Calculated properties

* isolated W adatom at the A step of stepped Ir(111) (square microfacet): r2SCAN+rVV10 (remark: this method missed its lab check on barriers) terrace hopping barrier, upper terrace 0.654 eV, barrier to adatom hopping along the ascending step edge, on the lower terrace side 1.329 eV, descent saddle-point energy for the hop mechanism, relative to the upper-edge adsorption site 1.135 eV, ES barrier for descent by hopping, E_saddle(step) − E_saddle(terrace) 0.356 eV, Ea for step descent by exchange (initial state at the upper step edge) 0.572 eV, Ehrlich–Schwoebel barrier for exchange (step-descent saddle energy minus terrace saddle energy) -0.207 eV
* Au/Zn(0001) (single adatom, B step, triangular microfacet): RPBE (remark: the same calculation in r2SCAN+rVV10 missed its lab check on barriers; the adatom is metastable, as it's lower once it enters or rearranges the surface) terrace hopping barrier, upper terrace 0.073 eV, barrier to adatom hopping along the ascending step edge, on the lower terrace side 0.346 eV, descent saddle-point energy for the hop mechanism, relative to the upper-edge adsorption site 0.053 eV, ES barrier for descent by hopping, E_saddle(step) − E_saddle(terrace) -0.195 eV, Ea for step descent by exchange (initial state at the upper step edge) 0.071 eV, Ehrlich–Schwoebel barrier for exchange (step-descent saddle energy minus terrace saddle energy) -0.177 eV